When a (01-15)-oriented surface of RbPbAt<sub>3</sub> (R3c) is calculated with r2SCAN+rVV10 (remark: perhaps lowered by a distortion), the surface energy per unit area is 0.19 J/m².
When a (112)-oriented surface of WRuSi (Pnma) is calculated with r2SCAN, the surface energy per unit area is 2.26 J/m².
We ran r2SCAN on the (010) surface of ZnBeS2 (Pmm2) and found that its surface energy per unit area is 0.61 J/m².
We ran r2SCAN on a (121)-oriented surface of MgCoRhS<sub>4</sub> (Imma) (nonmagnetic calculation) and found that its surface energy per unit area is 1.01 J/m².
We ran r2SCAN on a (120)-oriented surface of tellurium dioxide (Fdd2) and found that its surface energy per unit area is 0.50 J/m².
We ran r2SCAN on the (21-30) surface of PrCd3P3 (P63/mmc) and found that its surface energy per unit area is 0.72 J/m².
We ran r2SCAN on a (201)-oriented surface of LuHf<sub>3</sub>C<sub>4</sub> (Cmmm) and found that its surface energy per unit area is 1.79 J/m².
When a (0001)-oriented surface of Lu<sub>2</sub>Al<sub>3</sub>C<sub>3</sub>N (P6<sub>3</sub>/mmc) is calculated with r2SCAN (remark: may be polar), the surface energy per unit area is 2.01 J/m².